First-principles data

Compound, Case, Theory, Remark, Result
the aqueous cleavage of the Si-N bond of Si(OH)3-NHSiF3 (a cluster model of silicon nitride) by OH⁻, "3 further explicit waters, etchant at 1 mol/L, associative path", ωB97M-V/SMD//B3LYP-D4, this method missed its lab check; a lower path may exist; ωB97M-V's Si-N barriers are far below those from measured etch rates, activation free energy at 25 °C (largest rise from the reactants or any earlier minimum) 78.3 kJ/mol; per-bond log10 TST rate (rate in s⁻¹) for 1 M etchant at T = 25 °C -0.9; per-bond log_10(k_TST/L mol⁻¹ s⁻¹) at 25 °C in the dilute limit 3.0
aqueous-phase Ge–Ge cleavage reaction of Ge(GeH3)F2-GeH3 (a cluster model for Ge) with HF, "3 further explicit waters, etchant at 1 mol/L, direct path with no adduct", PBE0-D3(BJ)/SMD//B3LYP-D4, this method missed its lab check; ωB97M-V's barriers for Ge and SiGe are far above those from measured etch rates, activation free energy at 25 °C (largest rise from the reactants or any earlier minimum) 149.5 kJ/mol; per-bond log10 TST rate (rate in s⁻¹) for 1 M etchant at T = 25 °C -13.4
Si–Ge bond cleavage in SiHF2-GeH3 (a cluster model of SiGe) by OH⁻ in aqueous solution, "3 further explicit waters, etchant at 1 mol/L, associative path", DLPNO-CCSD(T)/CBS//B3LYP-D4 plus ωB97M-V/SMD solvation, "this method missed its lab check; rough, as its top isn't a saddle; ωB97M-V's barriers for Ge and SiGe are far above those from measured etch rates", activation free energy at 25 °C (largest rise from the reactants or any earlier minimum) 45.6 kJ/mol; per-bond log10 TST rate (rate in s⁻¹) for 1 M etchant at T = 25 °C 4.8
"breaking of the Si-O bond in a cluster model of SiO2, Si(OSiH3)(OH)2-OH, on reaction with HF in the aqueous phase", "3 further explicit waters, etchant at 1 mol/L, an alternative to the lowest path found, associative path", ωB97M-V/SMD//B3LYP-D4, this method missed its lab check, activation free energy at 25 °C (largest rise from the reactants or any earlier minimum) 63.3 kJ/mol
H3PO4-facilitated water attack on cluster-modeled SiO2 (SiF3-OSi(OH)2F) with Si-O bond rupture in an aqueous medium, "3 further explicit waters, etchant at 1 mol/L, an alternative to the lowest path found, associative path", LC-ωPBE-D3(BJ)/SMD//B3LYP-D4, "this method missed its lab check; rough, as a constrained structure stands in for a saddle", activation free energy at 25 °C (largest rise from the reactants or any earlier minimum) 39.8 kJ/mol
"breaking of the Al-N bond in a cluster model of AlN, Al(OH)2(H2O)-NHAl(OH)2(H2O), on reaction with H2SO4 in the aqueous phase", "3 further explicit waters, etchant at 1 mol/L, its parts already together, a path on which the metal first binds the new group", r2SCAN-D4/SMD//B3LYP-D4, "this method missed its lab check; the metal has fewer neighbors than in many solids, so may react far more easily than its film; the metal may hold too few waters; ωB97M-V's barriers on metals are below measured ones; forms with a further bridge, which can be much lower, were left out", activation free energy at 25 °C (largest rise from the reactants or any earlier minimum) 87.6 kJ/mol; common logarithm of the transition-state theory (TST) rate per bond per second with 1 molar pre-associated etchant at 25 °C -2.6
wet-etch step in which HF2⁻(aq) breaks the Si-Si bond of SiH(GeH3)2-SiH3 (cluster model of SiGe), "3 further explicit waters, etchant at 1 mol/L, associative path", ωB97M-V/SMD//B3LYP-D4, this method missed its lab check, activation free energy at 25 °C (largest rise from the reactants or any earlier minimum) 113.6 kJ/mol; per-bond log10 TST rate (rate in s⁻¹) for 1 M etchant at T = 25 °C -7.1; per-bond log_10(k_TST/L mol⁻¹ s⁻¹) at 25 °C in the dilute limit -7.1
Si–O bond cleavage in Si(OSiH3)2(OH)-OSiH3 (SiO2 cluster model) by two HF molecules in aqueous solution, "3 further explicit waters, etchant at 1 mol/L, its parts already together, associative path", PBE0-D3(BJ)/SMD//B3LYP-D4, this method missed its lab check, activation free energy at 25 °C (largest rise from the reactants or any earlier minimum) 69.5 kJ/mol; common logarithm of the transition-state theory (TST) rate per bond per second with 1 molar pre-associated etchant at 25 °C 0.6
Hf–O bond cleavage in Hf(OH)3-OHf(OH)3 (HfO2 cluster model) by HF2⁻ and NH4⁺ in aqueous solution, "3 further explicit waters, etchant at 1 mol/L, its parts already together, an alternative to the lowest path found, a path on which the metal first binds the new group", ωB97M-V/C-PCM//B3LYP-D4, "this method missed its lab check; the metal has fewer neighbors than in many solids, so may react far more easily than its film; the metal may hold too few waters; ωB97M-V's barriers on metals are below measured ones; forms with a further bridge, which can be much lower, were left out", activation free energy at 25 °C (largest rise from the reactants or any earlier minimum) 110.0 kJ/mol
H3PO4-induced Ta–N bond rupture in the oxidized tantalum nitride surface model TaO(OH)2-NHTaO(OH)2 under aqueous conditions, "3 further explicit waters, etchant at 1 mol/L, an alternative to the lowest path found, a path on which the metal first binds the new group", r2SCAN-D4/SMD//B3LYP-D4, "this method missed its lab check; the metal has fewer neighbors than in many solids, so may react far more easily than its film; the metal may hold too few waters; ωB97M-V's barriers on metals are below measured ones; forms with a further bridge, which can be much lower, were left out", activation free energy at 25 °C (largest rise from the reactants or any earlier minimum) 66.0 kJ/mol
the aqueous cleavage of the Si-O bond of SiF3-OSiH3 (a cluster model of SiO2) by HO2⁻ (keeping its O-O bond), "3 further explicit waters, etchant at 1 mol/L, an alternative to the lowest path found, associative path", DLPNO-CCSD(T)/CBS//B3LYP-D4 plus ωB97M-V/SMD solvation, "this method missed its lab check; rough, as a constrained structure stands in for a saddle", activation free energy at 25 °C (largest rise from the reactants or any earlier minimum) 76.7 kJ/mol
Si-O bond breaking by OH⁻ in the water-solvated Si(OSiH3)(CH3)2-OSiH3 cluster model of a low-permittivity organosilicate, "3 further explicit waters, etchant at 1 mol/L, associative path", LC-ωPBE-D3(BJ)/SMD//B3LYP-D4, this method missed its lab check, activation free energy at 25 °C (largest rise from the reactants or any earlier minimum) 72.9 kJ/mol; per-bond log10 TST rate (rate in s⁻¹) for 1 M etchant at T = 25 °C 0.0
aqueous cleavage of the B-N bond of B(OH)2-NHBH2 (a cluster model of boron nitride) by acid hydrolysis with H3O⁺, "3 further explicit waters, etchant at 1 mol/L, an alternative to the lowest path found, associative path", DLPNO-CCSD(T)/CBS//B3LYP-D4 plus ωB97M-V/SMD solvation, "this method missed its lab check; probably too high, as the hydronium must stay beside the bond", activation free energy at 25 °C (largest rise from the reactants or any earlier minimum) 113.6 kJ/mol
"Si-O scission by F⁻ (aqueous, HSQ cluster model SiH3-OSiH3)", "3 further explicit waters, etchant at 1 mol/L, associative path", ωB97M-V/C-PCM//B3LYP-D4, "this method missed its lab check; rough, as its top isn't a saddle", activation free energy at 25 °C (largest rise from the reactants or any earlier minimum) 67.0 kJ/mol; per-bond log10 TST rate (rate in s⁻¹) for 1 M etchant at T = 25 °C 1.1
the aqueous cleavage of the Si-O bond of Si(OH)2F-OSiH3 (a cluster model of SiO2) by NH2OH (by its O), "3 further explicit waters, etchant at 1 mol/L, associative path", ωB97M-V/SMD//B3LYP-D4, this method missed its lab check, activation free energy at 25 °C (largest rise from the reactants or any earlier minimum) 72.9 kJ/mol; per-bond log10 TST rate (rate in s⁻¹) for 1 M etchant at T = 25 °C 0.0; per-bond log_10(k_TST/L mol⁻¹ s⁻¹) at 25 °C in the dilute limit 0.0
the aqueous cleavage of the Ge-Si bond of GeH(OH)2-SiH3 (a cluster model of SiGe) by water, "3 further explicit waters, in pure water, direct path with no adduct", ωB97M-V/SMD//B3LYP-D4, this method missed its lab check; ωB97M-V's barriers for Ge and SiGe are far above those from measured etch rates, activation free energy at 25 °C (largest rise from the reactants or any earlier minimum) 165.2 kJ/mol; log10 of the per-bond transition state theory rate in s⁻¹ at 25 °C in pure H2O -16.1
Si–N bond-breaking reaction of Si(NHSiH3)2(OH)-NHSiH3 (a cluster representing silicon nitride) with HF and H3PO4 in water, "3 further explicit waters, etchant at 1 mol/L, its parts already together, associative path", LC-ωPBE-D3(BJ)/SMD//B3LYP-D4, "this method missed its lab check; another path, with a much lower barrier, may be taken instead; ωB97M-V's Si-N barriers are far below those from measured etch rates", Gibbs free energy of activation ΔG‡ at 25 °C for the greatest climb from the reactants or any previously reached minimum (whether or not on the path) 88.1 kJ/mol; common logarithm of the transition-state theory (TST) rate per bond per second with 1 molar pre-associated etchant at 25 °C -2.6
aqueous cleavage of the Si-O bond of Si(OH)2-O in the ring Si(OH)2O(Si(OH)2O)3 (a cluster model of SiO2) by water (helped by H3PO4), "3 further explicit waters, etchant at 1 mol/L, an alternative to the lowest path found, associative path", ωB97M-V/SMD//B3LYP-D4, this method missed its lab check, activation free energy at 25 °C (largest rise from the reactants or any earlier minimum) 90.9 kJ/mol
"aqueous cleavage of the Si-O bond of Si(CH3)-O at a corner of the cage Si4O6, whose other corners bear H (a cluster model of a low-k organosilicate) by water", "3 further explicit waters, in pure water, direct path with no adduct", ωB97M-V/SMD//B3LYP-D4, this method missed its lab check, activation free energy at 25 °C (largest rise from the reactants or any earlier minimum) 84.6 kJ/mol; log10 of the per-bond transition state theory rate in s⁻¹ at 25 °C in pure H2O -2.0
water-induced Si–O bond scission of Si(OCH2CH3)3-OCH2CH3 in aqueous medium, "3 further explicit waters, in pure water, an alternative to the lowest path found, direct path with no adduct", ωB97M-V/SMD//B3LYP-D4, this method missed its lab check, activation free energy at 25 °C (largest rise from the reactants or any earlier minimum) 101.4 kJ/mol
"cleavage of the Si–O bond in Si(CH3)2(OH)-OH, a molecular model of low-k organosilicate glass, by aqueous H3PO4", "3 further explicit waters, etchant at 1 mol/L, direct path with no adduct", PBE0-D3(BJ)/SMD//B3LYP-D4, this method missed its lab check, activation free energy at 25 °C (largest rise from the reactants or any earlier minimum) 89.8 kJ/mol; per-bond log10 TST rate (rate in s⁻¹) for 1 M etchant at T = 25 °C -2.9
"breaking of the Si-O bond in a cluster model of SiO2, Si(OSiH3)F2-OSiH3, on reaction with HF in the aqueous phase", "1 further explicit water, etchant at 1 mol/L, associative path", ωB97M-V/C-PCM//B3LYP-D4, this method missed its lab check, activation free energy at 25 °C (largest rise from the reactants or any earlier minimum) 63.9 kJ/mol; per-bond log10 TST rate (rate in s⁻¹) for 1 M etchant at T = 25 °C 1.6
the aqueous cleavage of the Al-O bond of [Al(OH)3-OSi(OH)3]⁻ (a cluster model of a silicate of Al) by HF, "3 further explicit waters, etchant at 1 mol/L, a path on which the metal first binds the new group", r2SCAN-D4/SMD//B3LYP-D4, "this method missed its lab check; the metal has fewer neighbors than in many solids, so may react far more easily than its film; the metal may hold too few waters; ωB97M-V's barriers on metals are below measured ones; forms with a further bridge, which can be much lower, were left out", activation free energy at 25 °C (largest rise from the reactants or any earlier minimum) 54.8 kJ/mol; per-bond log10 TST rate (rate in s⁻¹) for 1 M etchant at T = 25 °C 3.2
Ge-Te bond oxidation in an aqueous medium with H2O2 as the oxidizing agent (GeTe represented by a GeH2(OH)-TeGeH3 cluster), "3 further explicit waters, etchant at 1 mol/L, an alternative to the lowest path found, multistep oxidation", ωB97M-V/SMD//B3LYP-D4, "this method missed its lab check; probably too high, as this functional overestimates saddles with a long O-O bond", activation free energy at 25 °C (largest rise from the reactants or any earlier minimum) 123.3 kJ/mol
aqueous hydrolysis of the Si-N bond of SiF3-N(SiH3)2 (Si3N4 cluster model) assisted by F⁻, "3 further explicit waters, etchant at 1 mol/L, a second alternative to the lowest path found, associative path", ωB97M-V/SMD//B3LYP-D4, "this method missed its lab check; rough, as a constrained structure stands in for a saddle; ωB97M-V's Si-N barriers are far below those from measured etch rates", activation free energy at 25 °C (largest rise from the reactants or any earlier minimum) 77.1 kJ/mol
wet-chemical oxidation of the Ge-Ge bond in a GeH2(OH)-GeH3 cluster representing germanium by aqueous PAA (peracetic acid), "3 further explicit waters, etchant at 1 mol/L, multistep oxidation", r2SCAN-D4/SMD//B3LYP-D4, "this method missed its lab check; B3LYP-D4 and ωB97M-V disagree, so the saddle may be misplaced; ωB97M-V's barriers for Ge and SiGe are far above those from measured etch rates", activation free energy at 25 °C (largest rise from the reactants or any earlier minimum) 63.6 kJ/mol; per-bond log10 TST rate (rate in s⁻¹) for 1 M etchant at T = 25 °C 1.7
Ge-Si bond oxidation in an aqueous medium with H2O2 as the oxidizing agent (SiGe represented by a Ge(SiH3)(OH)2-SiH3 cluster), "3 further explicit waters, etchant at 1 mol/L, an alternative to the lowest path found, multistep oxidation", ωB97M-V/C-PCM//B3LYP-D4, this method missed its lab check; ωB97M-V's barriers for Ge and SiGe are far above those from measured etch rates, activation free energy at 25 °C (largest rise from the reactants or any earlier minimum) 90.3 kJ/mol
"Si-N scission by HF with H3O⁺ (aqueous, H-rich nitride or polysilazane cluster model SiH3-NHSiH3)", "3 further explicit waters, etchant at 1 mol/L, its parts already together, associative path", ωB97M-V/C-PCM//B3LYP-D4, this method missed its lab check; ωB97M-V's Si-N barriers are far below those from measured etch rates, activation free energy at 25 °C (largest rise from the reactants or any earlier minimum) 23.7 kJ/mol; common logarithm of the transition-state theory (TST) rate per bond per second with 1 molar pre-associated etchant at 25 °C 8.6
Ti–O bond cleavage in TiF3-OTi(OH)3 (a cluster model of TiO2) by OH⁻ in aqueous solution, "3 further explicit waters, etchant at 1 mol/L, hydrolysis", ωB97M-V/SMD//B3LYP-D4, "this method missed its lab check; the metal has fewer neighbors than in many solids, so may react far more easily than its film; the metal may hold too few waters; ωB97M-V's barriers on metals are below measured ones; forms with a further bridge, which can be much lower, were left out", activation free energy at 25 °C (largest rise from the reactants or any earlier minimum) 44.5 kJ/mol; per-bond log10 TST rate (rate in s⁻¹) for 1 M etchant at T = 25 °C 5.0
the aqueous cleavage of the Si-Si bond of Si(SiH3)3-SiH3 (a cluster model of silicon) by HF2⁻, "3 further explicit waters, etchant at 1 mol/L, associative path", PBE0-D3(BJ)/SMD//B3LYP-D4, this method missed its lab check, activation free energy at 25 °C (largest rise from the reactants or any earlier minimum) 144.8 kJ/mol; per-bond log10 TST rate (rate in s⁻¹) for 1 M etchant at T = 25 °C -12.6
aqueous cleavage of the Si-O bond of Si(OH)2-O in the ring Si(OH)2O(Si(OH)2O) (a cluster model of strained SiO2) by HF, "3 further explicit waters, etchant at 1 mol/L, associative path", ωB97M-V/C-PCM//B3LYP-D4, this method missed its lab check, activation free energy at 25 °C (largest rise from the reactants or any earlier minimum) 30.8 kJ/mol; per-bond log10 TST rate (rate in s⁻¹) for 1 M etchant at T = 25 °C 7.4
aqueous-phase H2O2 oxidation of the SiH2(OH)-SiH(SiH3)2 cluster model of Si at its Si-Si bond, "3 further explicit waters, etchant at 1 mol/L, multistep oxidation", PBE0-D3(BJ)/SMD//B3LYP-D4, this method missed its lab check, activation free energy at 25 °C (largest rise from the reactants or any earlier minimum) 74.6 kJ/mol; per-bond log10 TST rate (rate in s⁻¹) for 1 M etchant at T = 25 °C -0.3